Simulation summary

## MgZnO$_{2}$ (space group 26, Pmc2₁) with an Sb concentration of 6.6×10²⁰ cm⁻³ on Zn sites (3.12% of them), chemically ordered alloy, supercell of neutral dopants, lattice constants from undoped r2SCAN, m dopant site, SOC not included
r²SCAN results
remark: the same calculation in HSE06 missed its lab check; another form is close in energy, and other methods may prefer it
E$_{F}$ relative to the VB edge: 3.480 eV
blue shift of the absorption edge: 0.829 eV
electron effective mass from the plasma frequency: 0.489 m0
intraband plasma frequency: 1.37 eV

## sulfur-doped GaAlAs$_{2}$ (P-4m2) containing 3.4×10²⁰ cm⁻³ of substitutional S_As (1.56% of that sublattice), neutral dopants arranged periodically in an ordered alloy, fixed undoped r2SCAN cell, without spin-orbit interaction
LAK on r2SCAN geometries results
remark: the same calculation in HSE06 missed its lab check; the sampled k-points may miss some valleys
E$_{F}$ relative to the VB edge: 2.083 eV
blue shift of the absorption edge: 0.141 eV
electron effective mass from the plasma frequency: 0.315 m0
intraband plasma frequency: 1.22 eV

## MgZnO2 (Pmc21) with Cl on 3.12% of the O sites (1.3×10²¹ cm⁻³), ordered alloy, periodic array of neutral dopants, site beside 2 Mg and 2 Zn, at the undoped r2SCAN lattice, site symmetry m, no spin-orbit coupling
TASK on r2SCAN geometries results
remark: the same calculation in HSE06 missed its lab check; another form is close in energy, and other methods may prefer it
E$_{F}$ relative to the VB edge: 4.767 eV
blue shift of the absorption edge: 1.000 eV
electron effective mass from the plasma frequency: 0.521 m0
intraband plasma frequency: 1.87 eV